monoclinic hafnium oxide, (Sc_Hf + W_Hf) complex, charge +2, spin 1/2, about C1 symmetry, nucleus: W with 7 O at 1.85 to 2.25 Å, part of the defect, 3.66 Å from the atom with the most spin by DD-PBE0 on HSE06 geometries (remark: transition-metal guests' couplings missed their lab check; the isotropic part lacks core polarization) => anisotropic ¹⁸³W hyperfine coupling constant b (A∥ = a + 2b) 0.13 MHz